Mg2HfBiO6 (space group R3), (0001)-plane biaxial strain: +2.4%
functional: r2SCAN
volume per atom: 12 Å3/atom

Pb5SnS6 (space group C2/m)
functional: WC
volume per atom: 26 Å3/atom

Ag9Cu (space group C2/m), at 16 GPa
functional: PET-OMat-S (machine-learned potential)
volume per atom: 15 Å3/atom

HfCuSi (space group P63/mmc)
functional: r2SCAN+rVV10
volume per atom: 15 Å3/atom